Calculated properties

At the r²SCAN level, RhAl (CsCl prototype), Σ3 (112)[1-10] symmetric tilt grain boundary, Nb on Rh site (most compressed Rh substitutional site, solute coverage 1/0.87 nm⁻²) (remark: not checked against measurements) shows an energy of the segregated solute minus that of the solute on a substitutional site in bulk RhAl of -0.06 eV.